DFT results

CoPtO3 in Cmmm, no. 65 was studied in DFT-r2SCAN, where its net magnetization equals 0.40 μ_B/atom.

Within DFT-HSE06, a slab cut parallel to the (100) plane of CoPt2Ni4 (thickness: approx. 8 Å, indexing: ordered cell, substitution: Fe for outermost Pt) is found to have a net magnetization of 1.35 μ_B/atom.

Within DFT-r2SCAN, Co3PdNi2 in P-6m2, no. 187 is found to have a net magnetization of 1.25 μ_B/atom.

TiVZn4(110) surface in P4/mmm, no. 123 (3.8 Å thick) was studied in DFT-r2SCAN, where its net magnetization equals 0.34 μ_B/atom.

Within DFT-HSE06, a slab cut parallel to the (110) plane of Ta4Rh (thickness ≈ 10 Å, indexed as {310} in the underlying cubic cell, V substituted for the outermost Ta) is found to have a net magnetization of 0.64 μ_B/atom.

Within DFT-PBEsol, Ba2Ag2CoO2Se2(100) surface in I4/mmm, no. 139 (8.1 Å thick) is found to have a net magnetization of 0.25 μ_B/atom.

The (001) surface of TiAgIn in C2/m (9.6 Å film) was studied in BEEF-vdW (remark: doubtful: a label or description may not fit the structure that was computed), where its net magnetization equals 0.41 μ_B/atom.

Within MS-PBEl, the (010) surface of Fe5Zn in Cmmm (11.8 Å film) is found to have a net magnetization of 2.13 μ_B/atom.